[r2SCAN+U shifted to the HSE06 gap] Rb3CaV2F9 (P-3m1): long-wavelength index of refraction = 1.51, ε_∞ = 2.28, n at 589 nm = 1.52, long-wavelength Δn = 0.001, Δn at 589 nm = 0.001, Abbe number = 75
[r2SCAN shifted to the HSE06 gap] Cu2In2SiS6 (Cc): long-wavelength index of refraction = 2.56, ε_∞ = 6.57, n at 589 nm = 2.85, long-wavelength Δn = 0.026, Δn at 589 nm = 0.021, optical absorption edge at 1 μm⁻¹ (direct transitions only) = 1.86 eV
[r2SCAN shifted to the HSE06 gap] orthorhombic Y₂UPuO₈ (#47): long-wavelength index of refraction = 2.26, ε_∞ = 5.10, n at 589 nm = 2.35, long-wavelength Δn = 0.145, Δn at 589 nm = 0.204, optical absorption edge at 1 μm⁻¹ (direct transitions only) = 2.86 eV
[r2SCAN+rVV10 shifted to the HSE06 gap] triclinic C₈H₆ClI (#1): long-wavelength index of refraction = 1.93, ε_∞ = 3.73, n at 589 nm = 2.02, long-wavelength Δn = 0.305, Δn at 589 nm = 0.387, Abbe number = 13
[r2SCAN+rVV10 shifted to the HSE06 gap] NaMgSb (P4/nmm): long-wavelength index of refraction = 2.88, ε_∞ = 8.30, n at 589 nm = 3.43, long-wavelength Δn = 0.066, Δn at 589 nm = 0.165, optical absorption edge at 1 μm⁻¹ (direct transitions only) = 2.05 eV
[r2SCAN+rVV10 shifted to the HSE06 gap] triclinic C₈H₁₁ClCuN₂O₃S (#2): long-wavelength index of refraction = 1.70, ε_∞ = 2.87, n at 589 nm = 1.72, long-wavelength Δn = 0.187, Δn at 589 nm = 0.205, Abbe number = 43
[r2SCAN shifted to the HSE06 gap] monoclinic CaSnGe₂O₆ (#15): long-wavelength index of refraction = 1.96, ε_∞ = 3.85, n at 589 nm = 2.05, long-wavelength Δn = 0.070, Δn at 589 nm = 0.073, optical absorption edge at 1 μm⁻¹ (direct transitions only) = 2.75 eV
[r2SCAN+rVV10 shifted to the HSE06 gap] Tl3Tm3US8 (R-3m): long-wavelength index of refraction = 2.39, ε_∞ = 5.73, n at 589 nm = 2.65, long-wavelength Δn = 0.012, Δn at 589 nm = 0.261, optical absorption edge at 1 μm⁻¹ (direct transitions only) = 2.10 eV
[r2SCAN shifted to the HSE06 gap] orthorhombic CsBa₂PuO₅ (#71): long-wavelength index of refraction = 1.94, ε_∞ = 3.77, n at 589 nm = 1.99, long-wavelength Δn = 0.098, Δn at 589 nm = 0.106, Abbe number = 27
[r2SCAN+U shifted to the HSE06 gap] rhombohedral Fe₂Sn(PO₄)₃ (#167): long-wavelength index of refraction = 1.95, ε_∞ = 3.81, n at 589 nm = 1.83, long-wavelength Δn = 0.153, Δn at 589 nm = 0.314, optical absorption edge at 1 μm⁻¹ (direct transitions only) = 1.88 eV
[r2SCAN shifted to the HSE06 gap + SOC] monoclinic Sr₂SnBiP (#11): long-wavelength index of refraction = 3.48, ε_∞ = 12.1, n at 589 nm = 3.80, long-wavelength Δn = 0.923, Δn at 589 nm = 1.010, optical absorption edge at 1 μm⁻¹ (direct transitions only) = 0.83 eV
[r2SCAN+U+rVV10 shifted to the HSE06 gap] CoRe2O8 (P-3m1): long-wavelength index of refraction = 2.00, ε_∞ = 4.01, n at 589 nm = 2.07, long-wavelength Δn = 0.016, Δn at 589 nm = 0.024, Abbe number = 22
[r2SCAN+rVV10 shifted to the HSE06 gap] rhombohedral Rb₃K₃HgBr₈ (#166): long-wavelength index of refraction = 1.67, ε_∞ = 2.79, n at 589 nm = 1.71, long-wavelength Δn = 0.001, Δn at 589 nm = 0.000, Abbe number = 23
[r2SCAN+rVV10 shifted to the HSE06 gap] monoclinic SrCa₂PbSe₄ (#10): long-wavelength index of refraction = 2.52, ε_∞ = 6.36, n at 589 nm = 2.72, long-wavelength Δn = 0.037, Δn at 589 nm = 0.052, Abbe number = 10
[r2SCAN+rVV10 shifted to the HSE06 gap] MgI2 (R-3m): long-wavelength index of refraction = 2.05, ε_∞ = 4.19, n at 589 nm = 2.11, long-wavelength Δn = 0.036, Δn at 589 nm = 0.042, Abbe number = 25
[r2SCAN+rVV10 shifted to the HSE06 gap] rhombohedral Rb₃LuCl₆ (#148): long-wavelength index of refraction = 1.61, ε_∞ = 2.58, n at 589 nm = 1.63, long-wavelength Δn = 0.006, Δn at 589 nm = 0.007, Abbe number = 46